First-principles data

Compound	Space group	Theory	B0 [GPa]
Ba2CaB2S6	#12	r²SCAN	42
NiCu8Zn3	#6	r²SCAN	151
Sc4RhPd2Zn	#166	r²SCAN	114
tetragonal triiron boride	#82	r²SCAN	190
La5CSe4	#79	r2SCAN+rVV10	75
RbRe3Br10	#12	r2SCAN+rVV10	16
La8CoAl2	C2/m	r²SCAN	40
Y5GeBi4	#87	r2SCAN+rVV10	62